DFT results

Task: estimate the PBE0-D3(BJ) result for gaseous SbCl3(NMe3).
Answer: permanent electric dipole moment 6.43 D, E(HOMO) -7.34 eV, computed ε_LUMO − ε_HOMO 5.80 eV, ZPE correction to the electronic energy 331.3 kJ/mol, standard-state entropy at 298 K 469 J/(mol K) and harmonic wavenumber of the strongest infrared band 3006 1/cm